Simulation summary

crystal; system; method; remark; core-level C 1s binding energy (from the vacuum level of the adsorbate-free surface, calibrated to one measured line) [eV]
amorphous SiO2 with 4.1 OH per nm²; "C atom (in C3H7Cl2Si; bonded to 3 H and C) of the adsorbed product of the step O-H* + Si(nPr)Cl3 → O-Si(nPr)Cl2* + HCl, coverage 0.69 per nm²"; r²SCAN ΔSCF on r²SCAN+rVV10 geometries; "its lab check passed, but had no case like this; one small patch, and a learned potential made the glass; the surface is metastable, as it has a lower form; the product may have lower forms"; 290.08